Simulation summary

Ti2PtAu [P4/mmm], (110) surface, 6.0 Å film
functional: PBEsol
computed band gap: 0.00 eV